Computed values

With PET-OMat-S (machine-learned potential), we obtain for Zn2Al3CrS8 [R-3m] a G_Hill of 41.73 GPa, an isotropic Young's modulus in the Voigt–Reuss–Hill (VRH) scheme of 107.8 GPa, a highest zone-center phonon frequency of the computed cell of 421.5 1/cm, an enthalpy of mixing ΔH_mix from the I41/amd end members ZnCr2S4 and ZnAl2S4 of -1.828 meV atom⁻¹, an isotropic Poisson ratio (VRH) of 0.291 and a longitudinal wave velocity of the polycrystalline aggregate of 6.470 km s⁻¹.